Computed values

At the DD-PBE0 on HSE06 geometries level, a nearest-neighbor $\mathrm{V_{Si}}$–$\mathrm{N_{C}}$ pair in 4H-SiC (P6$_{3}$mc) (4H polytype, charge 0, spin 3/2, on the hexagonal site of C and the quasi-cubic site of Si, about Cs symmetry, nucleus: C with 4 Si at 1.88 to 1.90 Å, 2.92 Å from the atom with the most spin, mean of 3 alike) (remark: a state with opposed spins is lower; not HSE06's ground state) shows an isotropic HFCC for ¹³C of 6.71 MHz, an anisotropic ¹³C HFC A$_{aniso}$ (A∥ = A$_{iso}$ + 2A_aniso) of 1.71 MHz and a net spin within the atom's Voronoi cell of 0.046 electrons.